Q: What does r2SCAN+rVV10 give for C16H19NO4 (space group P21)?
A: The EFG V_zz (N) is -10.8 ×10²¹ V/m², the N quadrupolar asymmetry parameter η_Q is 0.73, the absolute value of the nuclear quadrupole coupling constant of nitrogen is 5.34 MHz and the N NQR frequency ν_NQR (highest line) is 4.98 MHz.

Q: What does r²SCAN give for Y8PtCu2 (space group C2/m)?
A: The EFG V_zz (Cu) is -4.57 ×10²¹ V/m², the Cu quadrupolar asymmetry parameter η_Q is 0.74, the absolute value of the nuclear quadrupole coupling constant of copper is 24.3 MHz and the Cu NQR frequency ν_NQR (highest line) is 13.2 MHz.

Q: What does r2SCAN+rVV10 give for Sr4LaTe5 (space group I4/mmm)?
A: The EFG V_zz (La) is -1.48 ×10²¹ V/m², the La quadrupolar asymmetry parameter η_Q is 0.00, the absolute value of the nuclear quadrupole coupling constant of lanthanum is 7.35 MHz and the La NQR frequency ν_NQR (highest line) is 1.57 MHz.

Task: estimate the r²SCAN result for LaRhGa2 (space group P21/m).
Answer: EFG V_zz (La) 9.26 ×10²¹ V/m², La quadrupolar asymmetry parameter η_Q 0.09, absolute value of the nuclear quadrupole coupling constant of lanthanum 46.1 MHz, La NQR frequency ν_NQR (highest line) 9.87 MHz, EFG V_zz (Rh) 13.4 ×10²¹ V/m² and Rh quadrupolar asymmetry parameter η_Q 0.26

Task: estimate the r²SCAN result for WCo3 (space group Pmmn).
Answer: EFG V_zz (W) -4.51 ×10²¹ V/m² and W quadrupolar asymmetry parameter η_Q 0.73

Task: estimate the r2SCAN+rVV10 result for Rb2K3US6 (space group C2/m).
Answer: EFG V_zz (Rb) 4.97 ×10²¹ V/m², Rb quadrupolar asymmetry parameter η_Q 0.19, absolute value of the nuclear quadrupole coupling constant of rubidium 16.0 MHz and Rb NQR frequency ν_NQR (highest line) 8.06 MHz

Q: What does r²SCAN give for Y2Zr8O19 (space group P-4m2)?
A: The EFG V_zz (Y) is 1.67 ×10²¹ V/m² and the Y quadrupolar asymmetry parameter η_Q is 0.40.

Q: What does r2SCAN+rVV10 give for Sr3AlAs3 (space group Pnma)?
A: The EFG V_zz (Al) is -1.02 ×10²¹ V/m², the Al quadrupolar asymmetry parameter η_Q is 0.45, the absolute value of the nuclear quadrupole coupling constant of aluminum is 3.62 MHz and the Al NQR frequency ν_NQR (highest line) is 1.05 MHz.

Q: What does r²SCAN give for Zr2FePdBi2 (space group I-42d)?
A: The EFG V_zz (Bi) is -8.25 ×10²¹ V/m², the Bi quadrupolar asymmetry parameter η_Q is 0.86, the absolute value of the nuclear quadrupole coupling constant of bismuth is 84.2 MHz and the Bi NQR frequency ν_NQR (highest line) is 13.2 MHz.

Task: estimate the r²SCAN result for ScMg2Sn3 (space group Cmmm).
Answer: EFG V_zz (Sc) 0.25 ×10²¹ V/m², Sc quadrupolar asymmetry parameter η_Q 0.27, absolute value of the nuclear quadrupole coupling constant of scandium 1.31 MHz, Sc NQR frequency ν_NQR (highest line) 0.278 MHz, EFG V_zz (Mg) -0.34 ×10²¹ V/m² and Mg quadrupolar asymmetry parameter η_Q 0.15

Task: estimate the r²SCAN result for LaAuGa5 (space group P4/mmm).
Answer: EFG V_zz (La) 0.59 ×10²¹ V/m², La quadrupolar asymmetry parameter η_Q 0.00, absolute value of the nuclear quadrupole coupling constant of lanthanum 2.95 MHz and La NQR frequency ν_NQR (highest line) 0.633 MHz

Q: What does r²SCAN give for Ca2Pd3CuAl4 (space group P-4m2)?
A: The EFG V_zz (Ca) is 0.94 ×10²¹ V/m², the Ca quadrupolar asymmetry parameter η_Q is 0.18, the absolute value of the nuclear quadrupole coupling constant of calcium is 0.926 MHz, the Ca NQR frequency ν_NQR (highest line) is 0.198 MHz, the EFG V_zz (Cu) is 3.43 ×10²¹ V/m² and the Cu quadrupolar asymmetry parameter η_Q is 0.00.